First-principles data

According to transition-state theory with Eckart tunneling on CCSD(T)//ωB97X-D3(BJ), the gas-phase silylation Al(CH3)2Cl + SiH4 → Al(SiH3)(CH3)2 + HCl (remark: not checked against measurements) has a log10 of the bimolecular rate constant in cm³/(molecule·s) at 100 °C (high-pressure limit) of -37.9, a log10 of the bimolecular rate constant in cm³/(molecule·s) at 200 °C (high-pressure limit) of -32.5, a log10 of the bimolecular rate constant in cm³/(molecule·s) at 300 °C (high-pressure limit) of -29.0 and a log10 of the bimolecular rate constant in cm³/(molecule·s) at 400 °C (high-pressure limit) of -26.5. At the PBEsol level, the band of the wag of NH2 bonded to Al (one mode per cell) at the reacting site after the step N-H* + HfCl4 → N-HfCl3* + HCl on NH2/H-terminated AlN(10-10) (one NH2 on each surface Al, one H on each surface N) (cell area 0.9 nm²) (remark: not checked against measurements; the product may have lower forms; less sure, as it couples to atoms that were held; rough, from few k-points) shows a total in-plane IR intensity per cell (both components added) of 220 km/mol.